When the etch step (*O)2SiF2 + HF(g) + HF(g) → (*O)SiF3 + *OH + HF(g) (HF breaking the Si-O back bond, with a second HF as the proton's relay; once the site has reacted with 1 HF) on α-quartz SiO2(10-10) with 7.6 vicinal silanols per nm² (1.31 nm² cell) is calculated with RPBE//r2SCAN+rVV10 (remark: not checked against measurements), the co-adsorption energy of both molecules before reaction (negative if bound) is -0.84 eV, the reaction energy (from the separated reactants to the separated products) is 0.30 eV, the reaction energy (from the separated reactants to the separated products, at the best site found) is -0.35 eV and the reaction energy (from the separated reactants to the adsorbed products, before desorption) is 0.40 eV.
When a Br atom (in Br2HHfO; bonded to Hf, and to Hf of the surface) of the adsorbed product of the step O-HfBr3* + H2O → O-HfBr2(OH)* + HBr (earlier: HfBr4 binds at O-H and loses Br as HBr) on hydroxylated monoclinic HfO$_2$($\bar{1}$11) surface (2.3 terminal OH/nm², 2.3 bridging OH/nm²) (coverage 0.76 per nm²) is calculated with PBEsol ΔSCF on r2SCAN+rVV10 geometries (remark: not checked against measurements; the product may have lower forms), the core-level Br 3d5/2 binding-energy shift (relative to Br bonded to Hf in gaseous HfBr4) is -2.25 eV.